formula	symmetry	theory	result
Na2MgGeCl6	R3	r2SCAN shifted to the HSE06 gap	threshold energy for direct absorption of 1 per micrometer 4.84 eV; calculated absorption onset relative to the band gap 0.15 eV; threshold energy for direct absorption of 10 per micrometer 4.88 eV; direct optical absorption coefficient α at λ = 589 nm 0.00 per μm; ideal solar cell efficiency η (thickness L = 0.5 μm, direct absorption) 0.0 %
InTi2(PO4)3	R-3c	r2SCAN+U shifted to the HSE06 gap	long-wavelength refractive index 1.97; electronic contribution to the dielectric constant 3.86; index of refraction at 589 nm 2.07; long-wavelength birefringence 0.100; birefringence (λ = 589 nm) 0.162; Abbe's number 9.5
Cr2Ti3V(PO4)6	P1	r2SCAN+U	calculated VBM–CBM gap 0.80 eV
LiPbMoF6	P-31c	r2SCAN+U	shortest Li–F bond length 2.04 Å; shortest Mo–F bond length 2.07 Å; shortest Pb–F bond length 2.47 Å
K2NaCdCl5	Cmc21	r2SCAN+rVV10	cell volume per atom 26.5 A^3/atom
BiTiSbO6	P-31c	r²SCAN	shortest Ti–O bond length 1.97 Å; shortest Sb–O bond length 1.98 Å; shortest Bi–O bond length 2.39 Å
Ni7PdPt3	P1	r²SCAN	Ni 3d orbital occupancy per atom 8.8; occupied Ni 3d band centre relative to EF -2.15 eV; Pd 4d orbital occupancy per atom 9.3; occupied Pd 4d band centre relative to EF -3.53 eV; Pt 5d orbital occupancy per atom 9.0; occupied Pt 5d band centre relative to EF -3.91 eV
Ba6AsTe2Cl3	C2/m	r2SCAN+rVV10	Fermi-level density of states g(EF) in the presence of SOC 0.36 per eV per atom